Calculated properties

## Cl/Si(001)-(2×1), neutral Sn atom on Si's site, 2.36 nm² supercell
r2SCAN+rVV10 results
mean length of the Sn atom's bonds to the host (in the sixth atomic layer): 2.53 Å
mean length of the Sn atom's bonds to the host (in the ninth atomic layer): 2.53 Å

## clean Si(001)-2×1, with its top layer of Sb, reaction Sn (adatom) + Sb (top layer) → Sn (top layer) + Sb (adatom) (incorporation of an adatom), cell area 2.36 nm²
r2SCAN+rVV10 results
mean length of the Sn atom's bonds to the host (as an adatom): 3.17 Å

## adsorbate-free Ge-terminated Si(001) surface with 2×1 periodicity, neutral Sn atom on Si's site, 2.36 nm² supercell
r2SCAN+rVV10 results
mean length of the Sn atom's bonds to the host (in the ninth atomic layer): 2.53 Å

## H-covered diamond(111), neutral Sn atom on C's site, cell area 0.88 nm²
r2SCAN+rVV10 results
remark: includes a rearrangement of the surface
mean length of the Sn atom's bonds to the host (in the top atomic layer): 2.31 Å